Simulation summary

Task: estimate the PBEsol ΔSCF on r2SCAN+rVV10 geometries result for an S atom (in F3S; bonded to 3 F, and to O of the surface) of reacted SF4 (split into F3S (on O) and F (on Al)) on clean (0001) face of Al$_{2}$O$_{3}$ in the alpha phase (coverage = 0.73/nm2) (remark: its lab check passed, but had no case like this; other products may be lower; less sure, as electrons probably drifted into a level that the hole pulls down; functionals disagree widely).
Answer: S 2p3/2 BE (vs. E$_{vac}$ of the adsorbate-free surface, one-point calibration to experiment) 174.54 eV

Q: What does DD-PBE0 on HSE06 geometries give for a nearest-neighbor C$_\text{O}$–Sr$_\text{Hf}$ pair in ZrHfO$_{4}$ in Pc, no. 7 (polar orthorhombic phase, Hf and Zr in alternate (001) planes, charge -1, spin 1/2, on the O site with 2 Hf and 1 Zr at a mean 2.11 Å, about C1 symmetry, nucleus: O with 2 Hf at 2.13 to 2.28 Å and 2 Zr at 2.18 to 2.20 Å, 2.62 Å from the atom with the most spin)?
A: The ¹⁷O A$_{iso}$ is -14.4 MHz, the axial component of the ¹⁷O hyperfine tensor, (A∥ − A$_{iso}$)/2 is -4.37 MHz, the ¹⁷O quadrupole coupling constant is -1.32 MHz and the spin density integrated over the atom's Voronoi cell is 0.029 electrons.